Computed values

gaseous Ga3(NMe2)3H6 in the saturated vapor over solid Ga3(NMe2)3H6, molecular crystal, space group P21/c, 4 formula units per primitive cell by r²SCAN-D4//rev-vdW-DF2 (remark: the same calculation in rev-vdW-DF2 missed its lab check on differences between like compounds; melting and decomposition are ignored; this method overstates metal-organics' vapor pressures, on average over tenfold) => molar fraction at a saturation vapour pressure of 1 Torr 1
gaseous W2F8S2 in the saturated vapor over solid WSF4, chain structure, space group Pca21, 8 formula units per primitive cell by r²SCAN-D4//rev-vdW-DF2 (remark: the same calculation in rev-vdW-DF2 missed its lab check on differences between like compounds; melting and decomposition are ignored) => molar fraction at a saturation vapour pressure of 1 Torr 0.0024
gaseous GaC5H12N in the saturated vapor over solid Ga2(C5H10N)2H4 (C5H10N has SMILES C1CC[N-]CC1), molecular crystal, space group P21/c, 2 formula units per primitive cell by rev-vdW-DF2 (remark: this method missed its lab check on differences between like compounds; melting and decomposition are ignored; this method overstates metal-organics' vapor pressures, on average over tenfold; this functional's sublimation energies depend on the pseudopotentials) => molar fraction at a saturation vapour pressure of 1 Torr 3.6e-06
gaseous Al2(dmae)2Cl4 in the saturated vapor over solid Al2(dmae)2Cl4, molecular crystal, space group P21/c, 2 formula units per primitive cell, hypothetical packing copied from the Ga analogue by rev-vdW-DF2 (remark: this method missed its lab check on differences between like compounds; melting and decomposition are ignored; this method overstates metal-organics' vapor pressures, on average over tenfold; this functional's sublimation energies depend on the pseudopotentials) => molar fraction at a saturation vapour pressure of 1 Torr 0.99
gaseous Ga2I6 in the saturated vapor over solid Ga2I6, molecular crystal, space group P21/c, 2 formula units per primitive cell by rev-vdW-DF2 (remark: this method missed its lab check on differences between like compounds; melting and decomposition are ignored; this functional's sublimation energies depend on the pseudopotentials) => molar fraction at a saturation vapour pressure of 1 Torr 0.023
gaseous Mo2O2Cl8 in the saturated vapor over solid Mo2O2Cl8, molecular crystal, space group P-1, 1 formula unit per primitive cell by PBE0-D4//rev-vdW-DF2 (remark: the same calculation in rev-vdW-DF2 missed its lab check on differences between like compounds; melting and decomposition are ignored) => molar fraction at a saturation vapour pressure of 1 Torr 1.2e-06
gaseous InC8H18NO in the saturated vapor over solid In2(C6H12NO)2(Me)4 (C6H12NO has SMILES CC([O-])=NC(C)(C)C), molecular crystal, space group P-1, hypothetical packing copied from the Al analogue by rev-vdW-DF2 (remark: this method missed its lab check on differences between like compounds; melting and decomposition are ignored; this method overstates metal-organics' vapor pressures, on average over tenfold; this functional's sublimation energies depend on the pseudopotentials) => molar fraction at a saturation vapour pressure of 1 Torr 0.92
gaseous TaI5 in the saturated vapor over solid Ta2I10, molecular crystal, space group P-1, 1 formula unit per primitive cell, hypothetical packing copied from the Nb analogue by PBE0-D4//rev-vdW-DF2 (remark: the same calculation in rev-vdW-DF2 missed its lab check on differences between like compounds; melting and decomposition are ignored; the crystal's vibrations may need more k-points) => molar fraction at a saturation vapour pressure of 1 Torr 1
gaseous OsC4O4 in the saturated vapor over solid Os3(CO)12, molecular crystal, space group P21/c, 4 formula units per primitive cell by rev-vdW-DF2 (remark: this method missed its lab check on differences between like compounds; melting and decomposition are ignored; this method overstates metal-organics' vapor pressures, on average over tenfold; this functional's sublimation energies depend on the pseudopotentials) => molar fraction at a saturation vapour pressure of 1 Torr 1.6e-13
gaseous Pb2Br4 in the saturated vapor over solid PbBr2, chain structure, space group Pnma, 4 formula units per primitive cell by rev-vdW-DF2 (remark: this method missed its lab check on differences between like compounds; melting and decomposition are ignored; the crystal's vibrations may need more k-points; this functional's sublimation energies depend on the pseudopotentials) => molar fraction at a saturation vapour pressure of 1 Torr 0.015
gaseous Ti2(C6H15NSi)2(NMe2)4 in the saturated vapor over solid Ti2(C6H15NSi)2(NMe2)4 (C6H15NSi has SMILES CC[Si]([N-2])(CC)CC), molecular crystal, space group P21/c, 2 formula units per primitive cell by PBE0-D4//rev-vdW-DF2 (remark: the same calculation in rev-vdW-DF2 missed its lab check on differences between like compounds; melting and decomposition are ignored; this method overstates metal-organics' vapor pressures, on average over tenfold) => molar fraction at a saturation vapour pressure of 1 Torr 1
gaseous GaC12H27O3 in the saturated vapor over solid Ga2(OtBu)6, molecular crystal, space group P-1, 1 formula unit per primitive cell, hypothetical packing copied from the In analogue, an ordered model of a disordered crystal by PBE0-D4//rev-vdW-DF2 (remark: the same calculation in rev-vdW-DF2 missed its lab check on differences between like compounds; melting and decomposition are ignored; this method overstates metal-organics' vapor pressures, on average over tenfold) => molar fraction at a saturation vapour pressure of 1 Torr 2.8e-07